First-principles data

| Compound | Space group | System | Functional | Remark | Result |
|---|---|---|---|---|---|
| 3C-SiC | F-43m, no. 216 | Mg_Si, total spin moment of 3 μB in the +1 charge state and 2 μB in the 0 charge state | HSE06 | such values missed their lab check | ΔE_rel at q = +1, initial geometry q = 0 0.31 eV; mean number of phonons emitted (Huang–Rhys factor) on relaxing in charge state +1 from the charge 0 geometry 4.7; effective phonon frequency ħΩ for charge state +1 in the +1/0 configuration coordinate diagram 57 meV; ΔE_rel at q = 0, initial geometry q = +1 0.35 eV; mean number of phonons emitted (Huang–Rhys factor) on relaxing in charge state 0 from the charge +1 geometry 4.9; effective phonon frequency ħΩ for charge state 0 in the +1/0 configuration coordinate diagram 62 meV |
| gas-phase protolysis Cu(P(CH3)3)Cp + HI → Cu(P(CH3)3)I + CpH | - | - | transition-state theory with Eckart tunneling on r2SCAN-D4//ωB97X-D3(BJ) | the same calculation in ωB97M-V missed its lab check on rates | log₁₀ of the second-order rate constant (cm³ molecule⁻¹ s⁻¹) in the infinite-pressure limit at 100 °C -14.5; log₁₀ of the second-order rate constant (cm³ molecule⁻¹ s⁻¹) in the infinite-pressure limit at 200 °C -14.4; log₁₀ of the second-order rate constant (cm³ molecule⁻¹ s⁻¹) in the infinite-pressure limit at 300 °C -14.3; log₁₀ of the second-order rate constant (cm³ molecule⁻¹ s⁻¹) in the infinite-pressure limit at 400 °C -14.2 |
| HfZrO4 | Pc | interstitial N, net spin 0 μB at charge +1 and 1 μB at charge 0 | DD-r2SCAN | a lower electronic state was found; one vibration describes it poorly; the host also self-traps holes; such barriers missed their lab check, and real ones can be far lower | hole capture barrier Eb (classical, CCD, initial charge state q = 0) 0.25 eV |
| wurtzite GaN | P63mc | Pt on Ga's site, charge +1, spin 1, about Cs symmetry, nucleus: Ga with 4 N at 1.94 to 1.95 Å, 3.28 Å from the atom with the most spin, mean of 2 alike | r2SCAN on HSE06 geometries | the ground state is unsure; rough, as it's sensitive to the k-mesh; the isotropic part lacks core polarization; in a test radical the isotropic part was over 25% off the all-electron value | isotropic hf interaction constant a of ⁶⁹Ga -10.9 MHz; Ga-69 dipolar hyperfine constant A_dip (A∥ = A_iso + 2A_dip) 1.15 MHz |